DFT results

formula; space group; case; method; electronic density of states near the Fermi level (within about 0.2 eV) [states/eV per atom]
Al3RuNb2(10-10) slab; P63/mmc; 13.4-Å-thick slab; HSE; 0.501